We ran r²SCAN+rVV10 on an Y3Ge5(011) [Fdd2]/ZnSe(100) [F-43m] junction (remark: this method failed a lab check: work of separation) and found that its interface separation energy is 1.25 J/m^2.

When a BaCO3(100) [Pnma]/CaZn2P2(0001) [P-3m1] junction is calculated with r²SCAN+rVV10, the interface separation energy is 0.54 J/m^2, the d_min (film–substrate) is 2.08 Å and the dipole-induced potential shift at the interface is -1.02 eV.